First-principles data

LAK predicts that Ag4Ge2S4TeSe [Cm] (remark: doubtful: it includes the strain energy of another functional's geometry) has a mixing energy relative to Ag2GeS2Se and Ag2GeS2Te in the Cmc21 structure of 3.200 meV per atom.